compound & space group & theory & band-gap shift per unit pressure [meV/GPa] & theoretical bandgap volume deformation potential α$_V$ [eV] & theoretical volume deformation potential of the minimum direct band gap [eV] & bulk modulus (K) [GPa] \\
\hline
RhScSr$_2$O$_5$ & Cmc2$_1$ & r²SCAN & 1.8 & -0.16 & -0.01 & 85.8 \\